{"formula": "O_i point defect near the interface of a-Al₂O₃ on a-SiO₂", "case": "in a-SiO₂, 0.7 Å from interface 2, bonded to 1 Al + 1 Si for q = +1 and 1 Al + 1 Si for q = -2", "xc": "r2SCAN meta-GGA", "remark": "one site in one model; shallow levels aren't counted; the defect moves or rebonds away from this site; its depth differs with its charge", "q(E_F = E_VBM), a-Al₂O₃ [e]": 0.00, "charge state of lowest formation energy at the conduction band minimum of amorphous Al₂O₃ [e]": -2}